Simulation summary

compound; symmetry; system; method; remark; result
TaC; Fm3̄m; silicon atom occupying a carbon lattice site; RPBE on r2SCAN geometries; not checked against measurements; defect formation energy of dissolved Si, carbon chemical potential from diamond, Si from its bulk 3.83 eV
MoC; P6̄m2; ruthenium atom occupying a molybdenum lattice site; PBEsol on r2SCAN geometries; not checked against measurements; heat of solution of ruthenium (references: bulk Ru and bulk Mo) 0.93 eV
TiAl₃; I4/mmm; palladium atom occupying a titanium lattice site; RPBE on r2SCAN geometries; not checked against measurements; heat of solution of palladium (references: bulk Pd and bulk Ti) 0.28 eV
Ti2CN; I41/amd; interstitial Cu, an ordered alloy; PBEsol on r2SCAN geometries; not checked against measurements; Cu defect formation energy (reference: elemental bulk Cu) 6.63 eV
Os; P63/mmc; interstitial H, most stable site, H next to 6 Os, H taken from H2 gas; PBEsol on rescaled r2SCAN geometries; -; "heat of solution without zero-point correction 0.71 eV; dissolution energy with r2SCAN zero-point correction 0.75 eV"
TaB₂; P6/mmm; V_B–H complex, H coordination: 3 Ta + 4 B, incl. E_f of the B vacancy, μ_H from H₂(g), μ_B from elemental B; RPBE on rescaled r2SCAN geometries; "not checked against measurements; the real crystal is probably full of vacancies, unlike this ideal one"; "heat of solution without zero-point correction 0.63 eV; dissolution energy with r2SCAN zero-point correction 0.70 eV"
TiSi₂; Fddd; V_Si–F complex, F neighbouring 2 Ti and 1 Si, vacancy creation included, F from HF precursor giving off H₂, Si removed to its elemental phase; r²SCAN; not checked against measurements; "heat of solution without zero-point correction 2.09 eV; solution energy E_sol including zero-point energy 2.02 eV"
Ru atom dissolved interstitially in amorphous Zn₂SiO₄; -; charge state q = +2, electron chemical potential at midgap, average over the cells' most stable sites; r²SCAN; "not checked against measurements; a learned potential made the glass"; "solution energy with respect to elemental bulk Ru 2.13 eV; formation energy with μ_Ru set to the energy of an isolated Ru atom -4.15 eV"
methyl-terminated OSG (SiCOH) with Me/Si ≈ 0.33 (Si₃₀C₁₀O₅₅H₃₀ cell); -; one H2 molecule, min.-energy site, 1 cell, d(center–nearest atom) = 2.97 Å in pristine glass, min. contact d(H···O) = 2.78 Å; r2SCAN+rVV10; "not checked against measurements; the glass is a bond-switching model"; "incorporation energy E_inc (free-gas reference, negative means bound) -0.11 eV; E_sol(with ZPE) − E_sol(without ZPE) 0.05 eV"
excess La atom dissolved in OSG (SiCOH) with 1 methyl : 3 Si; -; charge state q = +2, electron chemical potential at midgap, average over the cells' most stable sites; PBEsol on r2SCAN geometries; "not checked against measurements; the glass is a bond-switching model"; "solution energy with respect to elemental bulk La 0.38 eV; formation energy with μ_La set to the energy of an isolated La atom -4.36 eV"
amorphous SiO2; -; one NH3 molecule, at one cell's lowest site, centred 2.48 Å from the nearest atom of the undisturbed glass, closest contact N to Si 2.03 Å; r2SCAN on r2SCAN+rVV10 geometries; "not checked against measurements; a learned potential made the glass"; incorporation energy E_inc (free-gas reference, negative means bound) -0.52 eV
interstitial Al atom in a-SiOₓ (x = 1.75); -; charge state q = +1, electron chemical potential at midgap, average over the cells' most stable sites; DD-PBE0 on r2SCAN geometries; "not checked against measurements; the glass is a bond-switching model"; formation energy with μ_Al set to the energy of an isolated Al atom -1.95 eV
AuAl₂; Fm3̄m; chlorine interstitial defect, minimum-energy configuration, Cl uptake from Cl₂ gas; PBEsol on rescaled r2SCAN geometries; not checked against measurements; "heat of solution without zero-point correction 2.20 eV; dissolution energy with r2SCAN zero-point correction 2.21 eV"
an extra Bi atom in organosilicate glass (SiCOH) with CH2 as a quarter of its bridges; -; charge 0, mean over cells' lowest sites; HSE06 on r2SCAN geometries; "not checked against measurements; the glass is a bond-switching model"; formation energy with μ_Bi set to the energy of an isolated Bi atom 0.08 eV
Al atom dissolved interstitially in amorphous Na₂Si₂O₅; -; charge state q = +3, electron chemical potential at midgap, average over the cells' most stable sites; PBEsol on r2SCAN geometries; "not checked against measurements; a learned potential made the glass"; "solution energy with respect to elemental bulk Al -3.14 eV; formation energy with μ_Al set to the energy of an isolated Al atom -6.94 eV"
an extra Mo atom in amorphous Si4O5N2; -; charge 0, mean over cells' lowest sites; PBEsol on r2SCAN geometries; "not checked against measurements; a learned potential made the glass"; "solution energy with respect to elemental bulk Mo 3.88 eV; formation energy with μ_Mo set to the energy of an isolated Mo atom -3.24 eV"
CuAl₂; I4/mcm; tungsten atom occupying an aluminum lattice site, element-rich limits at μ_i = μ_i(pure element) or where a vacancy formation energy reaches zero, other compounds neglected; r²SCAN; not checked against measurements; "W impurity formation energy in the Cu-rich limit, referenced to bulk W 1.01 eV; W impurity formation energy in the Al-rich limit, referenced to bulk W 1.25 eV"
Mo₂N; I4₁/amd; silicon interstitial defect; optB86b-vdW on r2SCAN geometries; "not checked against measurements; the host's order may not be its lowest; the perfect host can distort, which makes this less sure; a lower, rearranged form of the interstitial may be missing; a lower, disordered structure isn't counted"; Si defect formation energy (reference: elemental bulk Si) 3.21 eV
interstitial Ca atom in amorphous SiOC with 9% C and no H; -; charge 0 e, most stable site in each amorphous cell, cell-averaged; r2SCAN+rVV10 on r2SCAN geometries; "not checked against measurements; the glass is a bond-switching model"; "solution energy with respect to elemental bulk Ca -1.81 eV; formation energy with μ_Ca set to the energy of an isolated Ca atom -4.04 eV"
an extra Mo atom in amorphous La2O3; -; charge +3, Fermi level at mid-gap, mean over cells' lowest sites; r2SCAN+rVV10 on r2SCAN geometries; "not checked against measurements; a learned potential made the glass; the glass settled further in some cells"; "solution energy with respect to elemental bulk Mo 0.08 eV; formation energy with μ_Mo set to the energy of an isolated Mo atom -5.91 eV"
Ru atom dissolved interstitially in amorphous MgSiO₃; -; charge state q = +4, electron chemical potential at midgap, average over the cells' most stable sites; r²SCAN; "not checked against measurements; a learned potential made the glass"; "solution energy with respect to elemental bulk Ru 7.42 eV; formation energy with μ_Ru set to the energy of an isolated Ru atom 1.15 eV"
Si₄₄N₆₂H₂₆ supercell representing amorphous SiN:H with 20 at% H; -; one Ne atom, min.-energy site, 1 cell, d(center–nearest atom) = 2.18 Å in pristine glass, min. contact d(Ne···H) = 2.26 Å; r2SCAN on r2SCAN+rVV10 geometries; "not checked against measurements; the glass is a bond-switching model"; incorporation energy E_inc (free-gas reference, negative means bound) 0.12 eV
ZrN; Fm-3m; interstitial Si; RPBE on r2SCAN geometries; "not checked against measurements; it pushes an atom of N off its site"; Si defect formation energy (reference: elemental bulk Si) 6.73 eV
V₂N; P3̄1m; ruthenium atom occupying a vanadium lattice site; RPBE on r2SCAN geometries; not checked against measurements; heat of solution of ruthenium (references: bulk Ru and bulk V) 1.95 eV
a-SiCN:H (21 at.% H, Si₄₆N₃₂C₂₆H₂₈); -; one He atom, min.-energy site, 1 cell, d(center–nearest atom) = 2.19 Å in pristine glass, min. contact d(He···H) = 2.20 Å; r2SCAN+rVV10; "not checked against measurements; the glass is a bond-switching model"; "incorporation energy E_inc (free-gas reference, negative means bound) -0.02 eV; E_sol(with ZPE) − E_sol(without ZPE) 0.03 eV"
amorphous SiBCN with 8% H (modelled as Si28B24N54C8H10); -; one CH4 molecule, at one cell's lowest site, centred 3.06 Å from the nearest atom of the undisturbed glass, closest contact H to B 2.61 Å; r2SCAN on r2SCAN+rVV10 geometries; "not checked against measurements; the glass is a bond-switching model; bonds of the glass change; for the intact gas, which may also react with the glass; counted from a lower form of the glass"; incorporation energy E_inc (free-gas reference, negative means bound) 0.00 eV
Co interstitial in hydrogenated amorphous silicon carbonitride (a-SiCN:H, 39 at.% H); -; charge state q = +3, electron chemical potential at midgap, average over the cells' most stable sites; DD-PBE0 on r2SCAN geometries; "not checked against measurements; the glass is a bond-switching model; charge or spin leaves the guest in some cells; an electronic state is unsure; the glass settled further in some cells; this method may prefer other sites"; formation energy with μ_Co set to the energy of an isolated Co atom 3.30 eV
glassy phosphosilicate network of composition Si₃₂P₄O₇₄ with 0.125 P atoms per Si; -; one HF molecule, min.-energy site, 1 cell, d(center–nearest atom) = 2.43 Å in pristine glass, min. contact d(H···O) = 1.53 Å; r2SCAN on r2SCAN+rVV10 geometries; "not checked against measurements; the glass is a bond-switching model"; incorporation energy E_inc (free-gas reference, negative means bound) -0.65 eV
Mo₂C; Pbcn; ruthenium atom occupying a molybdenum lattice site; PBEsol on r2SCAN geometries; not checked against measurements; heat of solution of ruthenium (references: bulk Ru and bulk Mo) 0.89 eV
interstitial metal atom, Mo, in organosilicate low-k dielectric (SiCOH) with [CH3]/[Si] = 2/3; -; charge state q = +1, electron chemical potential at midgap, average over the cells' most stable sites; PBEsol on r2SCAN geometries; "not checked against measurements; the glass is a bond-switching model"; "solution energy with respect to elemental bulk Mo 5.21 eV; formation energy with μ_Mo set to the energy of an isolated Mo atom -1.91 eV"
an extra Co atom in hydrogenated amorphous silicon nitride (SiN:H) with 20% H; -; charge +1, Fermi level at mid-gap, mean over cells' lowest sites; PBEsol on r2SCAN geometries; "not checked against measurements; the glass is a bond-switching model; the glass settled further in some cells"; "solution energy with respect to elemental bulk Co 2.17 eV; formation energy with μ_Co set to the energy of an isolated Co atom -3.65 eV"
TaSi₂; P6₂22; manganese atom occupying a silicon lattice site; RPBE on r2SCAN geometries; not checked against measurements; heat of solution of manganese (references: bulk Mn and bulk Si) 0.93 eV